First-principles data

Q: What does r²SCAN give for orthorhombic GeInLaSn (Pmmm, no. 47)?
A: The Fermi-level DOS projected onto La 5d orbitals (per eV per La atom) is 0.36, the Fermi-level DOS projected onto La 4f orbitals (per eV per La atom) is 0.17, the Fermi-level DOS projected onto In 5s orbitals (per eV per In atom) is 0.11, the Fermi-level DOS projected onto In 5p orbitals (per eV per In atom) is 0.23, the Fermi-level DOS projected onto Sn 5s orbitals (per eV per Sn atom) is 0.079 and the Fermi-level DOS projected onto Sn 5p orbitals (per eV per Sn atom) is 0.32.

Task: estimate the r²SCAN result for rhombohedral PtSi2Sr (R-3m, no. 166).
Answer: Fermi-level DOS projected onto Sr 4d orbitals (per eV per Sr atom) 0.29, Fermi-level DOS projected onto Pt 5d orbitals (per eV per Pt atom) 0.13 and Fermi-level DOS projected onto Si 3p orbitals (per eV per Si atom) 0.26

Task: estimate the r²SCAN result for orthorhombic Ir5Sc6Sn (Immm, no. 71).
Answer: Fermi-level DOS projected onto Sc 3d orbitals (per eV per Sc atom) 0.16, Fermi-level DOS projected onto Ir 5d orbitals (per eV per Ir atom) 0.55, Fermi-level DOS projected onto Sn 5s orbitals (per eV per Sn atom) 0.10 and Fermi-level DOS projected onto Sn 5p orbitals (per eV per Sn atom) 0.27

Task: estimate the r²SCAN result for Y2Co2GeSiC (Cm).
Answer: Fermi-level DOS projected onto Y 4d orbitals (per eV per Y atom) 0.56, Fermi-level DOS projected onto Co 3d orbitals (per eV per Co atom) 0.72, Fermi-level DOS projected onto Ge 4s orbitals (per eV per Ge atom) 0.015, Fermi-level DOS projected onto Ge 4p orbitals (per eV per Ge atom) 0.23, Fermi-level DOS projected onto Si 3p orbitals (per eV per Si atom) 0.23 and Fermi-level DOS projected onto C 2p orbitals (per eV per C atom) 0.23

Q: What does r²SCAN give for rhombohedral Co3NiSc2 (R-3m, no. 166)?
A: The Fermi-level DOS projected onto Sc 3d orbitals (per eV per Sc atom) is 0.29, the Fermi-level DOS projected onto Co 3d orbitals (per eV per Co atom) is 0.39 and the Fermi-level DOS projected onto Ni 3d orbitals (per eV per Ni atom) is 0.31.

Q: What does r2SCAN+U give for monoclinic Ag3MnO4 (C2/m, no. 12)?
A: The Fermi-level DOS projected onto Ag 4d orbitals (per eV per Ag atom) is 0.26, the Fermi-level DOS projected onto Mn 3d orbitals (per eV per Mn atom) is 0.093 and the Fermi-level DOS projected onto O 2p orbitals (per eV per O atom) is 0.28.

Q: What does r²SCAN give for tetragonal AgGa8Y2 (P4/mmm, no. 123)?
A: The Fermi-level DOS projected onto Y 4d orbitals (per eV per Y atom) is 0.41, the Fermi-level DOS projected onto Ag 4d orbitals (per eV per Ag atom) is 0.087, the Fermi-level DOS projected onto Ga 4s orbitals (per eV per Ga atom) is 0.091 and the Fermi-level DOS projected onto Ga 4p orbitals (per eV per Ga atom) is 0.24.

Q: What does r²SCAN give for SrMg2Ni9 (R-3m)?
A: The Fermi-level DOS projected onto Sr 4d orbitals (per eV per Sr atom) is 0.26 and the Fermi-level DOS projected onto Ni 3d orbitals (per eV per Ni atom) is 0.85.